{"compound": "cubic magnesium germanide", "method": "LDA+SOC", "theoretical HOMO-LUMO energy gap ΔE_HL [eV]": 0.047}
{"compound": "orthorhombic Ga4AuAgLa2", "space_group": "#38", "method": "vdW-DF2", "E_f [eV per atom]": -0.5}
{"compound": "monoclinic NiMnS4", "space_group": "#12", "method": "HSE", "magnetization M [Bohr magnetons per atom]": 0.5}
{"compound": "Na2MgSnSe4", "space_group": "I-4", "method": "PET-OMAD-S (machine-learned potential)", "volume [A^3/atom]": 29}
{"compound": "monoclinic Ca5SrS6", "space_group": "#12", "method": "HSE", "theoretical largest spacing between adjacent energy levels near the Fermi level [eV]": 3.419, "theoretical HOMO-LUMO energy gap ΔE_HL [eV]": 3.419}
{"compound": "kyanite (Al2SiO5)", "system": "Pb atom occupying a Si lattice site (site 2 of 2), 1 in every 4 substituted", "method": "DSH", "theoretical largest spacing between adjacent energy levels near the Fermi level [eV]": 6.770, "theoretical HOMO-LUMO energy gap ΔE_HL [eV]": 6.770, "experiment": "undoped Al2SiO5 (kyanite, P-1): band gap 9.4 eV (300 K, normal-incidence specular reflectance)"}
{"compound": "rhombohedral CuAcF6 (11-20) surface", "space_group": "#166", "system": "3.6 Å thick film", "method": "vdW-DF2", "magnetization M [Bohr magnetons per atom]": 0.2}
{"compound": "tetragonal Ni3Pt5Fe2 (110) surface", "space_group": "#123", "system": "7.6 Å thick film", "method": "r²SCAN", "mean nearest-neighbor separation [Å]": 2.581, "z_max − z_min of the slab's atomic positions [Å]": 5.958, "shortest interatomic distance [Å]": 2.548}